* K₂PaF₇ in C2/c, #15: r2SCAN splitting of the top two valence bands 0.00 eV
* Na2CeNpBr8 in P-1: r2SCAN+U m_e* (DOS) 10 m_e, effective density of states in the conduction band at 300 K 8e+20 cm^-3, energy separation to the next conduction band of the same spin 0.00 eV, E_CBM(opposite spin) − E_CBM 0.87 eV, m_h 27 m_e, hole density-of-states effective mass 7.9 m_e
* La₂Pt₃AuZn₄ in P4̄m2, #115: r2SCAN N(E_F) including spin-orbit coupling 0.52 per eV per atom
* Ti₂Fe₃Sb₂ in R3m, #160: r2SCAN calculated band gap including spin-orbit coupling 0.00 eV
* Ca₂CuIn₆Sn₂ in P4/mmm, #123: r2SCAN reflectance at 450 nm 77 %, reflectance at 550 nm 77 %, reflectance at 633 nm 75 %, reflectance at 650 nm 75 %
* KAg₂PSe₄ in I4̄2m, #121: HSE06 calculated minimum direct band gap 1.61 eV, calculated band gap including spin-orbit coupling 1.22 eV
* Na₃Ag₃CoCl₈ in R3̄m, #166: r2SCAN+U formation energy -1.29 eV per atom
* C₁₀H₁₄MnN₄O₈ in P1̄, #2: r2SCAN+rVV10 single-crystal elastic constant C24 -1.4 GPa, single-crystal elastic constant C25 -4.3 GPa, single-crystal elastic constant C26 -3.0 GPa, single-crystal elastic constant C34 -10.5 GPa, single-crystal elastic constant C35 -10.4 GPa, single-crystal elastic constant C36 4.1 GPa